Computed values

At the LDA level, orthorhombic Mo2CoRh3Cu2 (space group C222) (remark: doubtful: it includes the strain energy of another functional's geometry) shows an energy of mixing ΔE_mix (reference states: MoRh2Cu and MoCo2Cu, both in space group I4/mmm) of 19.26 meV atom⁻¹.